Task: estimate the HSE06 on r²SCAN geometries result for an H atom (of a hydroxyl; nearest O at 0.983 and 2.11 Å; its O has Ga at 2.00 Å (which has 4 O), Zn at 2.04 Å (4 O), Zn at 2.10 Å (4 O)) at interstitial H (charge +1; as a hydroxyl; nearest metals Ga at 2.4 Å, Zn at 2.4 Å, Zn at 2.6 Å, Zn at 2.9 Å and Zn at 3.2 Å) in a-InGaZnO4 model prepared by cooling at 270 K/ps (remark: such values missed their lab check, which had only other elements; a learned potential made the glass).
Answer: ²H QCC (C_Q) 0.246 MHz and electric field gradient asymmetry parameter 0.08

Q: What does PBEsol ΔSCF on r²SCAN+rVV10 geometries give for a surface Si atom (bonded to 4 O, and to N of the adsorbate; 1.2 Å below the adsorbate-free surface's top heavy atom) beside the adsorbed product of the step O-Hf(NEtMe)3* + N2H4 → O-Hf(NEtMe)2(NHNH2)* + HNEtMe (earlier: Hf(NEtMe)4 binds at O-H and loses NEtMe as HNEtMe) on α-cristobalite SiO2(101) with 4.9 single silanols per nm² (coverage 0.61 per nm²) (remark: its lab check passed, but had no case like this; the product may have lower forms)?
A: The Si 2p3/2 BE (vs. E_vac of the adsorbate-free surface, one-point calibration to experiment) is 108.40 eV and the ΔBE(Si 2p3/2) vs. the substrate peak is 0.00 eV.